Computed values

According to RPBE on r2SCAN geometries, interstitial Ir in amorphous Ir45Ta55 (relaxation started from the biggest holes in the network, averaged over sites) (remark: the same calculation in r2SCAN missed its lab check; a learned potential made the glass; single hops understate the barrier to diffusion) has an E_m of the easiest single hop of 1.49 eV. According to RPBE on r2SCAN geometries, interstitial Ag in amorphous W2N (relaxation started from the biggest holes in the network, averaged over sites) (remark: the same calculation in r2SCAN missed its lab check; a learned potential made the glass; other atoms move most in some hops; the glass settled further at some sites; single hops understate the barrier to diffusion) has an E_m of the easiest single hop of 1.74 eV and a solution energy at the easiest hop's saddle against bulk Ag of 3.25 eV. According to RPBE on r2SCAN geometries, interstitial Mo in amorphous Ta4N5 (relaxation started from the biggest holes in the network, averaged over sites) (remark: the same calculation in r2SCAN missed its lab check; a learned potential made the glass; the glass settled further at some sites; single hops understate the barrier to diffusion) has an E_m of the easiest single hop of 1.35 eV and a solution energy at the easiest hop's saddle against bulk Mo of 2.57 eV. According to r²SCAN, interstitial Pt in amorphous TaN (relaxation started from the biggest holes in the network, averaged over sites) (remark: this method missed its lab check; a learned potential made the glass; other atoms move most in some hops; single hops understate the barrier to diffusion) has an E_m of the easiest single hop of 1.96 eV and a solution energy at the easiest hop's saddle against bulk Pt of 2.54 eV. At the PBEsol on r2SCAN geometries level, interstitial Pd in amorphous Ta50Si20N30 (relaxation started from the biggest holes in the network, averaged over sites) (remark: the same calculation in r2SCAN missed its lab check; a learned potential made the glass; the glass settled further at some sites; single hops understate the barrier to diffusion) shows an E_m of the easiest single hop of 1.55 eV and a solution energy at the easiest hop's saddle against bulk Pd of 1.29 eV. According to r²SCAN, interstitial Pd in amorphous Ta4N5 (relaxation started from the biggest holes in the network, averaged over sites) (remark: this method missed its lab check; a learned potential made the glass; other atoms move most in some hops; the glass settled further at some sites; single hops understate the barrier to diffusion) has an E_m of the easiest single hop of 1.47 eV and a solution energy at the easiest hop's saddle against bulk Pd of 2.02 eV. At the r²SCAN level, interstitial Ru in amorphous Ru50Zr50 (relaxation started from the biggest holes in the network, averaged over sites) (remark: this method missed its lab check; a learned potential made the glass; single hops understate the barrier to diffusion) shows an E_m of the easiest single hop of 1.13 eV. According to PBEsol on r2SCAN geometries, interstitial Si in amorphous W4N (relaxation started from the biggest holes in the network, averaged over sites) (remark: the same calculation in r2SCAN missed its lab check; a learned potential made the glass; some hops don't start from their lowest state; other atoms move most in some hops; single hops understate the barrier to diffusion) has an E_m of the easiest single hop of 1.46 eV and a solution energy at the easiest hop's saddle against bulk Si of 1.59 eV. At the RPBE on r2SCAN geometries level, interstitial Mo in amorphous Mo2C (relaxation started from the biggest holes in the network, averaged over sites) (remark: the same calculation in r2SCAN missed its lab check; a learned potential made the glass; other atoms move most in some hops; single hops understate the barrier to diffusion) shows an E_m of the easiest single hop of 2.45 eV and a solution energy at the easiest hop's saddle against bulk Mo of 3.35 eV. At the PBEsol on r2SCAN geometries level, interstitial Ga in amorphous W2N (relaxation started from the biggest holes in the network, averaged over sites) (remark: the same calculation in r2SCAN missed its lab check; a learned potential made the glass; some hops end in hardly any well; the glass settled further at some sites; single hops understate the barrier to diffusion) shows an E_m of the easiest single hop of 1.05 eV and a solution energy at the easiest hop's saddle against bulk Ga of 1.16 eV. According to RPBE on r2SCAN geometries, interstitial Ru in amorphous Pd80Si20 (relaxation started from the biggest holes in the network, averaged over sites) (remark: the same calculation in r2SCAN missed its lab check; a learned potential made the glass; other atoms move most in some hops; the electronic state varies in some hops; single hops understate the barrier to diffusion) has an E_m of the easiest single hop of 0.93 eV. At the PBEsol on r2SCAN geometries level, interstitial Ti in amorphous Ta50Si20N30 (relaxation started from the biggest holes in the network, averaged over sites) (remark: the same calculation in r2SCAN missed its lab check; a learned potential made the glass; other atoms move most in some hops; single hops understate the barrier to diffusion) shows an E_m of the easiest single hop of 2.02 eV and a solution energy at the easiest hop's saddle against bulk Ti of 0.82 eV. At the PBEsol on r2SCAN geometries level, interstitial Na in amorphous Ru37Ta37N26 (relaxation started from the biggest holes in the network, averaged over sites) (remark: the same calculation in r2SCAN missed its lab check; a learned potential made the glass; single hops understate the barrier to diffusion) shows an E_m of the easiest single hop of 2.33 eV and a solution energy at the easiest hop's saddle against bulk Na of 3.78 eV. At the r²SCAN level, interstitial Sn in amorphous W4N (relaxation started from the biggest holes in the network, averaged over sites) (remark: this method missed its lab check; a learned potential made the glass; other atoms move most in some hops; single hops understate the barrier to diffusion) shows an E_m of the easiest single hop of 2.26 eV and a solution energy at the easiest hop's saddle against bulk Sn of 4.39 eV. According to RPBE on r2SCAN geometries, interstitial Sn in amorphous Ta4N5 (relaxation started from the biggest holes in the network, averaged over sites) (remark: the same calculation in r2SCAN missed its lab check; a learned potential made the glass; other atoms move most in some hops; the glass settled further at some sites; single hops understate the barrier to diffusion) has an E_m of the easiest single hop of 1.89 eV and a solution energy at the easiest hop's saddle against bulk Sn of 3.98 eV. At the PBEsol on r2SCAN geometries level, an extra Al atom in amorphous Ni60Nb40 (relaxed from the largest voids, mean over sites) (remark: the same calculation in r2SCAN missed its lab check; a learned potential made the glass; single hops understate the barrier to diffusion) shows an E_m of the easiest single hop of 1.60 eV. According to PBEsol on r2SCAN geometries, an extra Au atom in amorphous W4N (relaxed from the largest voids, mean over sites) (remark: the same calculation in r2SCAN missed its lab check; a learned potential made the glass; some hops end in hardly any well; single hops understate the barrier to diffusion) has an E_m of the easiest single hop of 2.05 eV and a solution energy at the easiest hop's saddle against bulk Au of 3.11 eV. According to PBEsol on r2SCAN geometries, interstitial Al in amorphous TaB2 (relaxation started from the biggest holes in the network, averaged over sites) (remark: the same calculation in r2SCAN missed its lab check; a learned potential made the glass; other atoms move most in some hops; the glass settled further at some sites; single hops understate the barrier to diffusion) has an E_m of the easiest single hop of 2.14 eV and a solution energy at the easiest hop's saddle against bulk Al of 2.38 eV. At the PBEsol on r2SCAN geometries level, interstitial Sn in amorphous Ta50Si20N30 (relaxation started from the biggest holes in the network, averaged over sites) (remark: the same calculation in r2SCAN missed its lab check; a learned potential made the glass; single hops understate the barrier to diffusion) shows an E_m of the easiest single hop of 1.81 eV and a solution energy at the easiest hop's saddle against bulk Sn of 3.46 eV. At the RPBE on r2SCAN geometries level, interstitial W in amorphous W2C (relaxation started from the biggest holes in the network, averaged over sites) (remark: the same calculation in r2SCAN missed its lab check; a learned potential made the glass; the glass settled further at some sites; a lower path may be missing; some hops don't start from their lowest state; single hops understate the barrier to diffusion) shows an E_m of the easiest single hop of 1.80 eV and a solution energy at the easiest hop's saddle against bulk W of 2.90 eV. According to RPBE on r2SCAN geometries, interstitial Ir in amorphous Ru70Ta30 (relaxation started from the biggest holes in the network, averaged over sites) (remark: the same calculation in r2SCAN missed its lab check; a learned potential made the glass; single hops understate the barrier to diffusion) has an E_m of the easiest single hop of 1.82 eV. According to RPBE on r2SCAN geometries, an extra Au atom in amorphous TaC (relaxed from the largest voids, mean over sites) (remark: the same calculation in r2SCAN missed its lab check; a learned potential made the glass; the glass settled further at some sites; single hops understate the barrier to diffusion) has an E_m of the easiest single hop of 1.38 eV and a solution energy at the easiest hop's saddle against bulk Au of 2.09 eV. At the RPBE on r2SCAN geometries level, an extra Ti atom in amorphous W36Si14N50 (relaxed from the largest voids, mean over sites) (remark: the same calculation in r2SCAN missed its lab check; a learned potential made the glass; some hops don't start from their lowest state; the glass settled further at some sites; other atoms move most in some hops; single hops understate the barrier to diffusion) shows an E_m of the easiest single hop of 1.32 eV and a solution energy at the easiest hop's saddle against bulk Ti of -0.48 eV.